{"formula": "amorphous InGaZnO4", "case": "O atom (bonded to 1 In, 1 Ga and 1 Zn; 2.59 Å from the defect) at an O vacancy (charge +2; the missing O was bonded to 1 Ga and 2 Zn; nearest metals Zn at 1.9 Å, Ga at 2.1 Å, Zn at 2.6 Å, Zn at 2.8 Å and Zn at 3.3 Å)", "xc": "LAK on r2SCAN geometries", "remark": "such values missed their lab check; a learned potential made the glass", "¹⁷O QCC (C_Q) [MHz]": 3.67}